RaLaCoIrO6 (space group P1) by HSE -> computed least direct gap 1.25 eV
RbMnI2Cl (space group P4/mmm) by HSE -> computed least direct gap 3.31 eV, computed band gap with spin-orbit coupling 3.18 eV
nickel oxide Ni5O6 (space group C2/m) by HSE -> computed least direct gap 1.94 eV
Cm2GeBr2 (space group P-3m1) by HSE -> computed least direct gap 0.53 eV, computed band gap with spin-orbit coupling 0.49 eV
thallium niobium fluoride TlNbF6 (space group Fm-3m) by HSE -> computed least direct gap 5.39 eV, computed band gap with spin-orbit coupling 5.35 eV, computed least direct gap with spin-orbit coupling 5.35 eV
Na2Li2MoO4 (space group P-1) by HSE -> computed least direct gap 1.95 eV
CuAsF6 (space group P-31c) by HSE -> computed least direct gap 1.59 eV, computed band gap with spin-orbit coupling 1.55 eV, computed least direct gap with spin-orbit coupling 1.55 eV
francium lithium zinc selenide FrLiZnSe2 (space group I-4m2) by r2SCAN+rVV10 -> computed least direct gap 2.32 eV, computed band gap with spin-orbit coupling 2.17 eV, computed least direct gap with spin-orbit coupling 2.17 eV
barium gallium telluride Ba2GaTe (space group Cmcm) by HSE -> computed least direct gap 0.35 eV
copper neptunium chloride Cu2NpCl6 (space group P21/c) by r2SCAN+rVV10 -> computed least direct gap 1.02 eV, computed band gap with spin-orbit coupling 0.92 eV
cubic perovskite cesium strontium trifluoride by HSE -> computed least direct gap 8.39 eV, computed band gap with spin-orbit coupling 8.35 eV
Bi3Te2Cl10 (space group P-1) by HSE -> computed least direct gap 1.76 eV, computed band gap with spin-orbit coupling 1.78 eV, computed least direct gap with spin-orbit coupling 1.80 eV
lithium silver nickel fluoride LiAgNiF4 (space group Imma) by r2SCAN+U -> computed least direct gap 2.64 eV
potassium zirconium fluoride K5Zr2F13 (space group C2/m) by HSE -> computed least direct gap 8.67 eV, computed band gap with spin-orbit coupling 8.64 eV
Ca2GeSe4 (space group Pnma) by HSE -> computed least direct gap 2.87 eV, computed band gap with spin-orbit coupling 2.64 eV, computed least direct gap with spin-orbit coupling 2.74 eV
C16H11N3PtS4 (space group P-1) by r2SCAN+rVV10 -> computed least direct gap 1.19 eV, computed band gap with spin-orbit coupling 1.17 eV